First-principles data

As measured, GeO2 (P42/mnm) has a band gap of 4.68 eV (rutile). rutile GeO2 was studied in HSE06@PBE, where its calculated bandgap energy equals 3.41 eV.
ZrCuSiAs [P4/nmm] was studied in DFT-LDA, where its calculated bandgap energy equals 0.00 eV.